DFT (r2SCAN) predicts that Ga₁₆Ru₇Zr₆ in Fm3̄m, #225 has a C11 of 195 GPa, a C12 of 128 GPa and a C44 of 97.7 GPa. r²SCAN+rVV10 gives Y₃SbS in Cmcm, #63 a magnetic moment of 0.1 μ_B/atom. DFT (r2SCAN) gives Zr₅O₂N₅ in C2/m, #12 a minimum Zr–O interatomic distance of 2.13 Å and a minimum Zr–N interatomic distance of 2.18 Å. DFT (r2SCAN) gives Pd₃Ca₃Ge₂ in Pnma, #62 a formation energy from the elements of -0.8 eV atom⁻¹. DFT (r2SCAN) predicts that Al₃NbHf₄ in P4/mmm, #123 has a n(Hf 5d) per atom summed over filled states of 3.1, a centre of gravity of the occupied Hf 5d states with respect to the Fermi energy of -2.16 eV, a n(Nb 4d) per atom summed over filled states of 4.5, a centre of gravity of the occupied Nb 4d states with respect to the Fermi energy of -1.55 eV, a n(Al 3p) per atom summed over filled states of 2.3 and a centre of gravity of the occupied Al 3p states with respect to the Fermi energy of -2.99 eV. DFT (r2SCAN) gives Ir₃LaBa₄O₁₂ in C2/m, #12 a modulus of elasticity in shear of 34.4 GPa, an E-modulus of 93.5 GPa, a negative ratio of transverse to axial strain of 0.36, a density of 7.89 g cm⁻³, a hydrostatic bulk modulus of 110 GPa and a universal anisotropic index of 0.81. DFT (r2SCAN) gives Fe₂Zr₃ in P4/mmm, #123 a ⟨q_Bader⟩(Zr) of 0.85 e and a ⟨q_Bader⟩(Fe) of -1.27 e. r²SCAN+rVV10 gives Ag₂EuTe₂ in P3̄m1, #164 a calculated Eg^dir of 0.24 eV and a calculated energy gap including spin-orbit interaction of 0.09 eV. DFT (r2SCAN) gives Ga₂Au₃Ca in P6₃/mmc, #194 a calculated energy gap including spin-orbit interaction of 0.00 eV. DFT (r2SCAN) gives RbKB₂F₈ in R3̄m, #166 a main component Vzz of the EFG tensor at Rb of 2.60 ×10²¹ V/m², a (Vxx − Vyy)/Vzz at the Rb site of 0.00, a modulus of the rubidium nuclear quadrupole coupling e²Qq/h of 8.39 MHz, a highest pure quadrupole resonance frequency of rubidium of 4.19 MHz, a main component Vzz of the EFG tensor at K of -2.15 ×10²¹ V/m² and a (Vxx − Vyy)/Vzz at the K site of 0.00. DFT (r2SCAN) predicts that Er3Si3O10F in P21/c has an electron effective mass at 14° from [101] of 0.47 mₑ, a me*[010] of 0.48 mₑ and an electron effective mass at 16° from [101̄] of 0.53 mₑ. DFT (r2SCAN) gives PtSc₆Sb₂ in P6̄2m, #189 a μ_Pt of 0.11 μB and a μ_Sb of -0.03 μB. DFT (r2SCAN) predicts that RhPt2Zn5 in I4/mmm has a spectral width of the indefinite-permittivity range of 0.00 eV and an average interband ε₂ between 800 and 2500 nm of 33. DFT (r2SCAN) predicts that Ag₅La₆ in Immm, #71 has a plasma energy ħω_p of 2.86 eV, an RMS Fermi velocity of 2.86 ×10⁵ m/s, a ρ0λ product of 19.1 ×10⁻¹⁶ Ω m², a minimum unscreened plasma frequency of 2.49 eV, a largest principal value of ωp of 3.12 eV and a ρλ product along the best axis of 16.2 ×10⁻¹⁶ Ω m². DFT (r2SCAN) gives SnTa in P2₁3, #198 (remark: metallic, and in good metals electrons carry most of the heat) an electronic thermal conductivity at 300 K from the Wiedemann–Franz law (PBEsol) of 25 W/(m K), a B/G ratio of 3.27, a speed of sound (longitudinal) of 4.17 km/s, a shear sound velocity of 1.94 km/s, an average acoustic velocity of 2.19 km/s, a θD of 241 K and a lower limit of lattice thermal conductivity of 0.61 W/(m K). DFT (r2SCAN) predicts that MgPdAgGa in F-43m has an orbital-resolved DOS at EF for Pd 4d (eV⁻¹ per Pd atom) of 0.21, an orbital-resolved DOS at EF for Ag 4d (eV⁻¹ per Ag atom) of 0.054, an orbital-resolved DOS at EF for Ga 4s (eV⁻¹ per Ga atom) of 0.092 and an orbital-resolved DOS at EF for Ga 4p (eV⁻¹ per Ga atom) of 0.54. r²SCAN+rVV10 shifted to the HSE06 gap predicts that AuTeCl₇ in P1̄, #2 has a direct absorption onset at α = 1 μm⁻¹ of 2.87 eV, a calculated offset of the absorption onset above the band gap of 0.25 eV, a direct absorption onset at α = 10 μm⁻¹ of 3.54 eV, a direct optical absorption coefficient α at λ = 589 nm of 0.00 per μm and an ideal solar cell efficiency η (thickness L = 0.5 μm, direct absorption) of 5.5 %. DFT (r2SCAN) predicts that La2Pt4Al3Sn in P-4m2 has a plasma energy ħω_p of 4.36 eV, an RMS Fermi velocity of 5.29 ×10⁵ m/s, a ρ0λ product of 14.3 ×10⁻¹⁶ Ω m², a minimum unscreened plasma frequency of 2.75 eV, a largest principal value of ωp of 4.98 eV and a ρλ product along the best axis of 11.1 ×10⁻¹⁶ Ω m². DFT (r2SCAN) gives In₄AuCa in Cmcm, #63 an average atomic basin volume of calcium from Bader analysis of 15.5 Å^3, an average atomic basin volume of gold from Bader analysis of 27.0 Å^3 and an average atomic basin volume of indium from Bader analysis of 26.2 Å^3. DFT (r2SCAN) predicts that Zn₂CuPt in Pmmn, #59 has an interband part of Im ε(ω) at a photon energy of 0.5 eV of 59, an interband part of Im ε(ω) at a photon energy of 0.75 eV of 50, an interband part of Im ε(ω) at a photon energy of 1 eV of 31, an interband part of Im ε(ω) at a photon energy of 1.25 eV of 25, an interband part of Im ε(ω) at a photon energy of 1.5 eV of 14 and an interband part of Im ε(ω) at a photon energy of 2 eV of 7.9. r²SCAN+U shifted to the HSE06 gap predicts that VPO₄ in Pnma, #62 has a long-wavelength refractive index of 1.79, a high-frequency dielectric constant of 3.21, an index of refraction n for 589 nm light of 1.83, a zero-frequency electronic birefringence Δn(0) of 0.074, a birefringence value (Δn) at λ = 589 nm of 0.078 and an Abbe number of 26. r²SCAN+rVV10 predicts that ScSbTe₃ in Pnma, #62 has a modulus of the antimony nuclear quadrupole coupling e²Qq/h of 148 MHz and a highest pure quadrupole resonance frequency of antimony of 43.8 MHz. r²SCAN+rVV10 predicts that TlGeI₂Br in I4cm, #108 has a modulus of the bromine nuclear quadrupole coupling e²Qq/h of 238 MHz and a highest pure quadrupole resonance frequency of bromine of 119 MHz. DFT (r2SCAN) predicts that Mg8Rh2Zn in C2/m has a volume per atom of 18 Å³ per atom.